| compound | case | theory | remark | harmonic wavenumber (intensity-weighted mean) [cm-1] | harmonic wavenumber with D in place of H [cm-1] |
|---|---|---|---|---|---|
| OH-terminated amorphous SiO2 (4.1 OH nm⁻²) | band of the antisymmetric deformation of CH3 bonded to C (mixed with the scissor of CH2 bonded to C and N; 3 modes per cell) at the reacting site after the step O-H* + (O)2Hf(NEtMe)2* → (O)3Hf(NEtMe)* + HNEtMe (earlier: Hf(NEtMe)4 binds at O-H and loses NEtMe as HNEtMe, then the grafted group loses NEtMe as HNEtMe to another O-H), cell covering 1.5 square nanometres | r2SCAN+rVV10 | such values missed their lab check in r2SCAN+rVV10; one small patch, and a learned potential made the glass; the product may have lower forms | 1484 | 1067 |